Simulation summary

According to r2SCAN+rVV10, SiH₄ adsorbed on fluorinated α-Al₂O₃(0001) with 5.1 terminal F and 5.1 bridging F per nm² (coverage 0.73 × 10¹⁴ cm⁻², molecular state) (remark: not checked against measurements) has an adsorption energy (negative if bound) of -0.33 eV. According to RPBE//rev-vdW-DF2, the surface step Rh(C₂H₅)Cl₂* + H* → RhCl₂* + C₂H₆* on the (111) face of rhodium has an activation energy relative to the separately adsorbed reactants of 0.63 eV. According to PBEsol on HSE06 geometries, the v_Ga–Ge_Ga complex in GaN (charge -1, spin 1/2, about Cs symmetry, nucleus: Ga with 4 N at 1.92 to 1.97 Å, 1.92 Å from the atom with the most spin) (remark: the isotropic part lacks core polarization) has an isotropic hyperfine parameter a(⁶⁹Ga) of -71.9 MHz and a ⁶⁹Ga anisotropic hyperfine parameter b (A∥ = a + 2b) of 1.11 MHz. At the ωB97M-V//ωB97X-D3(BJ) level, the gas-phase ion-pair formation e⁻ + SnH2(SiH3) → SnH2⁺ (as loosely held pieces) + SiH3⁻ + e⁻ (remark: not checked against measurements) shows an Eth (thermochemical, 0 K) of 8.02 eV. According to HSE06, missing N atom near the interface of an Al₂O₃ film on GaN(0001) (6.2 Å inside GaN from its N-polar (0001̄) interface with Al₂O₃ (interface 2), bonded to 4 Ga) (remark: one site in one model; this method missed its lab check) has a U_eff (q = +2) of -0.08 eV, a U_eff (q = +1) of 2.66 eV and a U_eff (q = 0) of 0.09 eV. According to r2SCAN + harmonic transition-state theory, V_O near the a-SiO₂/a-InGaZnO₄ interface, model 2 (1.2 Å into the amorphous InGaZnO4 from interface 1, total charge 0, reaction: the O vacancy + H2 → 2 H on its cations) (remark: one path at one site in one model; only H's modes are counted, with one too many at the saddle; no tunnelling; not checked against measurements) has a hydrogen/deuterium rate ratio of the forward reaction at 125 °C of 2.4 and a hydrogen/deuterium rate ratio of the forward reaction at 400 °C of 1.8. At the HSE06 on r2SCAN geometries level, a Zn atom (bonded to 4 O at 1.91 to 2.09 Å) in amorphous 3:1:2 indium-gallium-zinc oxide (quenched structure 4, no defects) (remark: such values missed their lab check; a learned potential made the glass; the sign means little, as η is near 1) shows a ⁶⁷Zn NMR quadrupolar coupling parameter C_Q of -23.6 MHz. At the optB88-vdW//rev-vdW-DF2 level, the NH₂ adsorbate on Pt(111) (remark: the same calculation in rev-vdW-DF2 missed its lab check) shows an E_f (vs. NH₃(g), H₂(g)) of -0.14 eV. At the RPBE ΔSCF on r2SCAN+rVV10 geometries level, an N atom (bonded to 2 C and Ta, and to Ru of the surface; one of 3 alike) of intact adsorbed Ta(NMe2)5 on pristine Ru(0001) (at a coverage of 0.99/nm²) (remark: its lab check passed, but had no case like this; at best metastable, as a reacted form is lower) shows a N 1s core-electron binding energy (CEBE) from EF on a scale anchored to one measured line of 398.37 eV. According to r2SCAN with semicore states, an In atom (bonded to 6 O at 2.08 to 2.54 Å) in amorphous form of InGaZnO₄ (quenched structure 2, no defects) (remark: such values missed their lab check, which had only other elements; a learned potential made the glass; the sign means little, as η is near 1) has a C_Q (e²qQ/h) of ¹¹⁵In of -123 MHz. At the RPBE//rev-vdW-DF2 level, (CH₃)₃CNH(ads) → (CH₃)₃CN(ads) + H(ads) on the W(110) surface (remark: not checked against measurements) shows a reaction energy E_rxn, non-interacting separate adsorbates of -1.15 eV. At the transition-state theory on optB88-vdW//r2SCAN+rVV10 level, the reaction N-H* + Hf(OtBu)4 → N-Hf(OtBu)3* + tBuOH (Hf(OtBu)4 = tetrakis(tert-butoxo)hafnium) on amorphous Si3N4 with 4.3 NH2 and 4.3 NH per nm² (2.33 nm² cell, gas at 10 Pa) (remark: r2SCAN+rVV10 missed its lab check on sticking probabilities; its edge-sharing tetrahedra may be unusually reactive; one patch of a glass that a learned potential made; the slab has a lower form) shows a log10(r_net / s⁻¹) per site at 150 °C, competing reactions neglected of 4.1, a log10(r_net / s⁻¹) per site at 250 °C, competing reactions neglected of 3.7, a log10(r_net / s⁻¹) per site at 350 °C, competing reactions neglected of 2.2 and a log10(r_net / s⁻¹) per site at 450 °C, competing reactions neglected of 1.0. At the rev-vdW-DF2//r2SCAN+rVV10 level, the reaction SnCl4(g) → SnCl3* + Cl* (dissociative adsorption) at the two atoms of one dimer (bare Si and bare Si) on otherwise H-saturated Si(001)(2×1) (cell cross-section 2.36 nm² parallel to the surface) (remark: not checked against measurements) shows an energy of reaction, from isolated reactants to product of -3.20 eV. At the B2GP-PLYP-D3(BJ)//ωB97X-D3(BJ) level, the gas-phase electron-impact dissociative ionization e + GaH₂(OH₂) → GaH(OH₂)⁺ + H + 2e (remark: not checked against measurements) shows an Eth (thermochemical, 0 K) of 9.02 eV. At the RPBE level, the Si2N• dangling-bond center near the nitrided SiO₂/Si(110) interface (0.3 Å into the amorphous SiO2 from interface 2, total charge 0, reaction: N-H → bare N + H in a nearby bond) (remark: one path at one site in one model; not checked against measurements) shows an activation energy of the forward reaction of 2.90 eV, a backward barrier of 0.88 eV and a reaction energy (negative = exothermic) of 2.02 eV. At the PBEsol level, polar orthorhombic (Pca21) HfO2 with Nb on 12.5% of the cation sites and N on 6.25% of the anion sites (stress-free, one quasi-random Hf28Nb4O60N4 cell, single domain, axis 1 the long one and 3 along the polarization as counted from fluorite) (remark: not checked against measurements) shows an elastic constant C11 of 391 GPa, an elastic constant C22 of 403 GPa, an elastic constant C33 of 399 GPa, an elastic constant C23 of 136 GPa, an elastic constant C13 of 118 GPa and an elastic constant C12 of 150 GPa.